HISS gives CrRu2Zn [P4/mmm] a D(E) averaged from about 0.2 eV below to about 0.2 eV above E<sub>F</sub> of 0.310 states/eV per atom and an average Fermi velocity of 7.045 10⁵ m/s.

hybrid DFT (HSE06) predicts that HfTe [P-6m2] has a D(E) averaged from about 0.2 eV below to about 0.2 eV above E<sub>F</sub> of 0.099 states/eV per atom.

DFT-PBEsol predicts that the (11-20) surface of NiAgCu2 [R3m] (5.3 Å film) has a D(E) averaged from about 0.2 eV below to about 0.2 eV above E<sub>F</sub> of 0.781 states/eV per atom and a largest on-site spin moment of 0.474 μ_B.

DFT (r2SCAN) gives the N<sub>4</sub>Sc<sub>4</sub>Ti(100) surface [No. 87] (13.9 Å film) a D(E) averaged from about 0.2 eV below to about 0.2 eV above E<sub>F</sub> of 0.483 states/eV per atom.

DFT (LDA) gives the CrO<sub>4</sub>Pd(110) surface [No. 109] (8.9 Å film) a D(E) averaged from about 0.2 eV below to about 0.2 eV above E<sub>F</sub> of 0.399 states/eV per atom, a spin polarization ratio near the Fermi energy of 14.77 % and a largest on-site spin moment of 1.659 μ_B.

HISS predicts that the (11-20) surface of CoNiCu2 [R-3m] (4.9 Å film) (remark: doubtful: the cells may be in different spin or electronic states, so their differences needn't come from the stated change) has a D(E) averaged from about 0.2 eV below to about 0.2 eV above E<sub>F</sub> of 0.335 states/eV per atom, a spin polarization ratio near the Fermi energy of 4.40 % and a largest on-site spin moment of 2.002 μ_B.

DFT-PBEsol predicts that the (100) face of dicobalt nitride (Co<sub>2</sub>N) [No. 58] (4.2 Å film) (remark: doubtful: the average over energy may be far from the value at the Fermi level itself, and can even change the other way) has a D(E) averaged from about 0.2 eV below to about 0.2 eV above E<sub>F</sub> of 1.226 states/eV per atom.

MS1 predicts that the In<sub>2</sub>PdZr(010) surface [No. 63] (10.4 Å film) has a D(E) averaged from about 0.2 eV below to about 0.2 eV above E<sub>F</sub> of 0.534 states/eV per atom.

WC predicts that the (11-20) surface of AgCu [R-3m] (8.3 Å film) (remark: doubtful) has a D(E) averaged from about 0.2 eV below to about 0.2 eV above E<sub>F</sub> of 0.321 states/eV per atom.

r²SCAN+SOC predicts that molybdenum monoboride (MoB) [No. 141] has a D(E) averaged from about 0.2 eV below to about 0.2 eV above E<sub>F</sub> of 0.321 states/eV per atom.

hybrid DFT (HSE06) predicts that the CoIr<sub>2</sub>Pt(11-20) surface [No. 160] (5.4 Å film) has a D(E) averaged from about 0.2 eV below to about 0.2 eV above E<sub>F</sub> of 0.474 states/eV per atom, a spin polarization ratio near the Fermi energy of -14.01 % and a largest on-site spin moment of 2.419 μ_B.

r²SCAN+D3(BJ) predicts that AlInTe<sub>3</sub> [No. 160] has a D(E) averaged from about 0.2 eV below to about 0.2 eV above E<sub>F</sub> of 0.225 states/eV per atom.